First-principles data

## NbO10Ta3 [Pm]
GGA-PBEsol results
excess enthalpy over a mechanical mixture of Pbam Ta2O5 and Pbam Nb2O5: 0.609 meV per atom

## AlIn3N4 [Pm], neutral Al-on-In antisite (AlIn) (site 2 of 3), 32-atom supercell, elemental reference states
GGA-PBEsol results
formation energy: -3.04 eV

## L10 NiFe [P4/mmm], (110) surface, 10.7 Å film
GGA-PBEsol results
remark: doubtful
density of electronic states g(E) within roughly 0.2 eV on either side of the Fermi level: 0.969 states/eV per atom
degree of spin polarisation around EF: -50.78 %

## sulphohalite (ClFNa6O8S2), neutral native Na interstitial (Na_{i}), supercell size: 36 atoms
GGA-PBEsol results
remark: doubtful
net spin magnetization integrated over the cell: 0.222 μB
maximum site-projected spin moment: 0.004 μB